Calculated properties

C₂₂H₁₄Cl₂O (Pc, No. 7); r2SCAN+rVV10; electron mass (along a): 1.7 m_e; electron mass (along b): 22 m_e; electron mass (normal to the ab plane): 45 m_e
C₉H₆Br₂Cl₂N₄O₂ (P1̄, No. 2); HSE; theoretical least direct gap: 1.80 eV; theoretical band gap with spin-orbit coupling: 1.67 eV